| Formula | Symmetry | System | Theory | Remark | Result |
|---|---|---|---|---|---|
| zinc-blende BP | F-43m | interstitial Cr, in the growth that favours it most, with chemical potentials relative to the elements of -0.47 eV for Cr | r2SCAN with HSE06 band edges | a lower state may be missing; not checked against measurements | defect formation energy of the +1 charge state for E$_{F}$ at the valence band edge 3.82 eV; defect formation energy of the 0 charge state for E$_{F}$ at the valence band edge 4.58 eV; defect formation energy of the -1 charge state for E$_{F}$ at the valence band edge 6.55 eV; defect formation energy of the -2 charge state for E$_{F}$ at the valence band edge 9.18 eV; defect formation energy with E$_{F}$ halfway between the VBM and CBM 4.58 eV |
| Al$_{5}$Mo | R$\bar{3}$c, no. 167 | - | RPBE | not checked against measurements | unbound Schottky defect formation energy per f.u. 4.90 eV; formation energy of a well-separated antisite pair 2.97 eV; Al Frenkel defect formation energy per pair, non-interacting limit 5.06 eV |
| T-phase (P42/nmc) HfO$_{2}$ (112) film with 8 layers of metal ions and vacuum on both sides | - | indexed on a 3.6 × 3.6 × 5.2 Å cell, with 3 × (O replaced by NH) on each face per 36 Å² cell | one-shot HSE06 on r2SCAN+rVV10 orbitals and geometries | not checked against measurements; sensitive to the arrangement of H; the k-mesh can miss a band edge | IP (average of both sides) 5.21 eV; electron affinity χ (two-surface average) 0.89 eV; theoretical band gap (counting any surface states) 4.3 eV |
| originally adsorbate-free diamond(100) with rows of non-buckled dimers in 2×1 order, with 7.9 H nm⁻² added by adsorption | - | 1.01 nm² cell | HSE06//r2SCAN+rVV10 | r2SCAN+rVV10 missed its lab check on level shifts; r2SCAN+rVV10's magnetism here may be an artefact | energy of the slab's highest occupied electronic state, with the vacuum level at zero -5.62 eV; LUMO energy of the slab with respect to the vacuum level -2.41 eV |
| AlCl adsorbed on Al-terminated θ-CuAl2(001) | - | - | r2SCAN+rVV10//rev-vdW-DF2 | the same calculation in rev-vdW-DF2 missed its lab check on binding energies | harmonic Gibbs free energy of adsorption at 10 Pa and 200 °C -0.81 eV; harmonic Gibbs free energy of adsorption at 10 Pa and 300 °C -0.57 eV; harmonic Gibbs free energy of adsorption at 10 Pa and 400 °C -0.34 eV |
| hydrogen-covered Si(001)-(2×1) surface, apart from the reaction site, with one gallium atom in the nearest equivalent top-layer site that has no bond to the reaction site | - | reaction Si2H6(g) → SiH3* + SiH3* (dissociative adsorption) at the two atoms of one dimer (bare Si and bare Si), no H on Ga, 2.36 nm² cell | transition-state theory on r2SCAN+rVV10 | this method missed its lab check on barriers | base-10 logarithm of the rate constant (s⁻¹) at 800 °C, with the adsorbed state as the initial state 9.6; base-10 logarithm of the rate constant (s⁻¹) at 1000 °C, with the adsorbed state as the initial state 10.0 |
| amorphous InGaZnO$_{4}$ with a low mass density of 5.24 g cm⁻³ | - | O atom (bonded to 2 In and 2 Zn; 2.57 Å from the defect) at interstitial H (charge -1; as a hydroxyl; nearest metals Ga at 2.4 Å, Zn at 2.5 Å, Ga at 2.6 Å, Zn at 2.6 Å and Zn at 3.0 Å) | r²SCAN | such values missed their lab check; a learned potential made the glass; metals trap two of the electrons, and in HSE06 such forms are almost never as stable as charge +1; includes a lasting rearrangement of the glass | ¹⁷O quadrupole coupling C_Q (eQV_zz/h) -2.86 MHz; asymmetry parameter η of the electric field gradient tensor 0.87 |
| Ge–Si bond cleavage in Ge(SiH$_{3}$)$_{2}$(OH)-SiH$_{3}$ (a cluster model of SiGe) by F⁻ in aqueous solution | - | 3 further explicit waters, etchant at 1 mol/L, associative path | ωB97M-V/SMD//B3LYP-D4 | this method missed its lab check; no saddle was found, so a constrained structure stands in for it | electronic energy of the Ge–F bond-forming first transition state with respect to the separated reactants -9.6 kJ mol⁻¹ |
| free pair of neutral cadmium and bismuth atoms | - | lowest electronic state found, spin-unrestricted | scalar-relativistic MP2 | unlike r2SCAN's | number of spin-up minus spin-down electrons with the atoms 2.4 Å apart 3 |
| CoAl | Pm-3m | O migration by the interstitial mechanism, at the highest saddle for diffusion in three dimensions, O next to 2 Al and 4 Co | r²SCAN | run without spin, though r2SCAN would give the crystal moments | net Bader charge of oxygen -1.52 e; QTAIM atomic basin volume of O 8.9 Å³ |
| a-InGaZnO (In:Ga:Zn = 10:1:1) | - | H atom (neighbours Ga at 1.59 Å (which has 3 O); nearest O at 2.79 and 2.79 Å) at an O vacancy holding one H (charge -1; as H on metal; the missing O was bonded to 2 In and 1 Ga; nearest metals Ga at 2.0 Å, In at 2.7 Å, In at 3.0 Å, In at 3.1 Å and In at 3.4 Å) | r²SCAN | such values missed their lab check, which had only other elements; a learned potential made the glass; it may ionize in a larger cell; metals trap two of the electrons, and in HSE06 such forms are almost never as stable as charge +1; includes a lasting rearrangement of the glass | ²H C_Q 0.068 MHz; asymmetry parameter η of the electric field gradient tensor 0.01 |
| rutile TiO$_{2}$/GeO$_{2}$ (100) superlattice | - | 5 and 1 cation planes in turn, stress-free | GGA-PBEsol | not checked against measurements | energy with respect to 0.833 rutile TiO$_{2}$ + 0.167 rutile GeO$_{2}$ 1.9 meV per formula unit |
| corundum (Al$_{2}$O$_{3}$) | - | substitutional C on the Al site neighboring an Al monovacancy, charge +3, spin 5/2, about C1 symmetry, nucleus: O with 4 Al at 1.86 to 2.07 Å, 2.46 Å from the atom with the most spin | HSE06 | - | smallest-magnitude principal value of the ¹⁷O hyperfine tensor 0.42 MHz; intermediate-magnitude principal value of the ¹⁷O hyperfine tensor 1.39 MHz; ¹⁷O A-tensor eigenvalue of largest magnitude -14.3 MHz; core spin-polarisation contribution to A$_{iso}$(¹⁷O) 4.53 MHz |
| amorphous SiO2 with 4.1 OH per nm² | - | Mo(CO)6 adsorbed on a full inhibitor layer of butyltrihydroxysilane (bound by Si(nBu)(OH)3 + H* → SiC4H11O2* + H2O; 2.8 per nm²), less one molecule per cell,, 1.45 nm² cell, gas at 10 Pa | transition-state theory on HSE06-D3(BJ)//r2SCAN+rVV10 | not checked against measurements; one patch of a glass that a learned potential made; the slab has a lower form; with estimated vibrations | base-10 logarithm of the equilibrium fractional coverage of the intact adsorbate at 250 °C, without reactions -5.2 |
| β-Si3N4(0001) with 6.0 OH and 6.0 NH per nm² | - | reaction N-H* + Mo(C6H6)2 → N-Mo(C6H6)(C6H6·H)*, 1.50 nm² cell, gas at 10 Pa | transition-state theory on r2SCAN+rVV10 | this method missed its lab check on sticking probabilities; a higher saddle may lie on the way; a lower path may exist; from a constrained structure, not a true saddle; its electronic state is in doubt; the path was followed in a higher electronic state; the saddle may be that of another motion; the slab has a lower form; with estimated vibrations | log10 of the pre-exponential factor for the reaction from the adsorbed state in s⁻¹ at 250 °C 12.6; log10 of the rate constant from the adsorbed state in s⁻¹ at 250 °C -13.4 |
| aqueous half-reaction [Ir(OH)4(H2O)2] + e⁻ ⇌ [Ir(OH)4(H2O)2]⁻ | - | - | PBE0-D3(BJ)/SMD//B3LYP-D4 with 12 explicit outer waters | the method's mean absolute error on like measurements is 0.19 V | standard-state reduction potential referenced to SHE 0.32 V |